crystal  system  method  remark  result
bare W(110)  reaction Hf(NMe2)4 → Hf(NMe2)3* + NMe2* (Hf(NMe2)4 = tetrakis(dimethylamido)hafnium) at a full inhibitor layer of hexanethiol (bound by HexSH → C6H13S* + ½ H2; 6.1 per nm²), 1.48 nm² cell, gas at 10 Pa  transition-state theory on r2SCAN+rVV10  not checked against measurements; from a constrained structure, not a true saddle; the inhibitors move aside, over an unknown barrier; with estimated vibrations  log10 k_fwd (k_fwd in s⁻¹, adsorbed reactant) at 250 °C -112.5
clean TiN (100) facet  reaction LaCp3 → C15H14La* + H* (by C-H scission, on the surface's metal atoms; LaCp3 = tris(cyclopentadienyl)lanthanum) at a full inhibitor layer of butanethiol (bound by BuSH → C4H9S* + ½ H2; 5.6 per nm²), cell footprint 1.78 nm², gas pressure set to 10 Pa  transition-state theory on rev-vdW-DF2//r2SCAN+rVV10  not checked against measurements; from a constrained structure, not a true saddle; other bonds change too; the inhibitors move aside, over an unknown barrier; the reference layer relaxed to a lower form; with estimated vibrations  log10 k_fwd (k_fwd in s⁻¹, adsorbed reactant) at 250 °C -52.8
amorphous SiO2 with 4.1 OH/nm²  reaction Ru(tmm)(CO)3 → Ru(tmm)(CO)2* + CO (Ru(tmm)(CO)3 = tricarbonyl(trimethylenemethane)ruthenium) at a full inhibitor layer of (dimethylamino)dimethyl(3,3,3-trifluoropropyl)silane (bound by SiMe2(C2H4CF3)(NMe2) + H* → SiC5H10F3* + C2H7N; 2.1 per nm²), less one molecule per cell,, cell footprint 1.45 nm², gas pressure set to 10 Pa  transition-state theory on rev-vdW-DF2//r2SCAN+rVV10  not checked against measurements; one patch of a glass that a learned potential made; the slab has a lower form; with estimated vibrations  log10 k_fwd (k_fwd in s⁻¹, adsorbed reactant) at 250 °C -5.6
Cu2O(100) with 5.6 bridging OH per nm² (a model of copper's native oxide), carrying the product of O-H* + Ru(EtCp)(NC4H4) → O-Ru(EtCp)* + pyrrole  reaction Ru(EtCp)* + H2 → RuH(EtCp)* + H* (with that H on an atom that held the fragment), cell footprint 1.43 nm², gas pressure set to 10 Pa  transition-state theory on HSE06-D3(BJ)//r2SCAN+rVV10  not checked against measurements; a lower path may exist; the precursor's own reaction is doubtful; with estimated vibrations  log10 k_fwd (k_fwd in s⁻¹, adsorbed reactant) at 250 °C 4.0
bare Ru(0001)  reaction [C3H4F3S]* + Hf(NMe2)4 → NMe2* + [C3H4F3S]Hf(NMe2)3 (Hf(NMe2)4 = tetrakis(dimethylamido)hafnium) at a full inhibitor layer of CF3C2H4SH (bound by CF3C2H4SH → C3H4SF3* + ½ H2; 5.7 per nm²), 1.57 nm² cell, gas at 10 Pa  transition-state theory on rev-vdW-DF2//r2SCAN+rVV10  not checked against measurements; a surface atom is drawn up, over an unknown barrier; an inhibitor lifts off the surface, over an unknown barrier; from a constrained structure, not a true saddle; with estimated vibrations  log10 k_fwd (k_fwd in s⁻¹, adsorbed reactant) at 250 °C -70.1
Cu(111) (clean surface)  reaction [C4H7O2]* + Ru(EtCp)2 → EtCp* + [C4H7O2]Ru(EtCp)* (Ru(EtCp)2 = bis(ethylcyclopentadienyl)ruthenium) at a full inhibitor layer of butanoic acid (bound by nPrCOOH → C4H7O2* + ½ H2; 6.1 per nm²), cell footprint 1.48 nm², gas pressure set to 10 Pa  transition-state theory on optB88-vdW//r2SCAN+rVV10  not checked against measurements; a surface atom is drawn up, over an unknown barrier; from a constrained structure, not a true saddle; with estimated vibrations  log10 k_fwd (k_fwd in s⁻¹, adsorbed reactant) at 250 °C -53.2
native oxide of tungsten, modeled as amorphous WO3 with 4.1 OH per nm²  reaction Mo(MeCp)(CO)2(NO) → Mo(MeCp)(CO)(NO)* + CO (Mo(MeCp)(CO)2(NO) = dicarbonyl(methylcyclopentadienyl)(nitrosyl)molybdenum), cell footprint 1.46 nm², gas pressure set to 10 Pa  transition-state theory on HSE06-D3(BJ)//r2SCAN+rVV10  r2SCAN+rVV10 missed its lab check on sticking probabilities; a lower path may exist; its electronic state is in doubt; one patch of a glass that a learned potential made; with estimated vibrations  log10 k_fwd (k_fwd in s⁻¹, adsorbed reactant) at 250 °C -0.1
a-Si2N2O (NH2: 1.7 nm⁻², OH: 3.4 nm⁻², NH: 3.4 nm⁻²)  reaction N-H* + Ru(dmbd)(CO)3 → N-Ru(CO)3(dmbd·H)* (Ru(dmbd)(CO)3 = tricarbonyl(2,3-dimethylbutadiene)ruthenium), cell footprint 1.18 nm², gas pressure set to 10 Pa  transition-state theory on optB88-vdW//r2SCAN+rVV10  r2SCAN+rVV10 missed its lab check on sticking probabilities; a lower path may exist; its edge-sharing tetrahedra may be unusually reactive; one patch of a glass that a learned potential made; the slab has a lower form; with estimated vibrations  log10 k_fwd (k_fwd in s⁻¹, adsorbed reactant) at 250 °C -5.0
Si(100)-(2×1), with one H on each dimer atom, carrying the product of Mo(cht)(CO)3 → Mo(cht)(CO)2* + CO  reaction Mo(cht)(CO)2* + H2 → Mo(cht)(CO)(H2)* + CO, 1.18 nm² cell, gas at 10 Pa  transition-state theory on HSE06-D3(BJ)//r2SCAN+rVV10  not checked against measurements; the saddle may be that of another motion; with estimated vibrations  log10 k_fwd (k_fwd in s⁻¹, adsorbed reactant) at 250 °C -4.9
amorphous Al2O3 with 7.2 OH/nm²  reaction SiMe2Cl2 → SiMe2Cl* + Cl* (with one of the surface's OH pulled off it and onto the Si in the product's settled form, so that the unit has no bond to the surface; SiMe2Cl2 = dichlorodimethylsilane), cell footprint 1.11 nm², gas pressure set to 10 Pa  transition-state theory on rev-vdW-DF2//r2SCAN+rVV10  this method missed its lab check on sticking probabilities; a lower path may exist; one patch of a glass that a learned potential made; the slab has a lower form; with estimated vibrations  log10 k_fwd (k_fwd in s⁻¹, adsorbed reactant) at 250 °C 1.7
Pt(111) (clean surface)  reaction [C5H4N]* + MoCl5 → Cl* + [C5H4N]MoCl4* at a full inhibitor layer of pyridine (bound by pyridine → C5H4N* + ½ H2; 4.2 per nm²), cell footprint 1.67 nm², gas pressure set to 10 Pa  transition-state theory on optB88-vdW//r2SCAN+rVV10  not checked against measurements; each molecule is taken to wait as the bound ion; from a constrained structure, not a true saddle; the adsorbed precursor is ionized, so this holds only at about one per cell; with estimated vibrations  log10 k_fwd (k_fwd in s⁻¹, adsorbed reactant) at 400 °C -1.3
Mo(110) (clean surface)  reaction [C12H28NSi]* + MoO2Cl2 → Cl* + [C12H28NSi]MoO2Cl* at a full inhibitor layer of (dimethylamino)dimethyl(octyl)silane (bound by SiMe2(nOct)(NMe2) → SiC12H28N* + ½ H2; 2.6 per nm²), cell footprint 1.54 nm², gas pressure set to 10 Pa  transition-state theory on rev-vdW-DF2//r2SCAN+rVV10  not checked against measurements; from a constrained structure, not a true saddle; the adsorbed precursor is ionized, so this holds only at about one per cell; the top may be a constrained point on the way into the layer; with estimated vibrations  log10 k_fwd (k_fwd in s⁻¹, adsorbed reactant) at 400 °C 0.3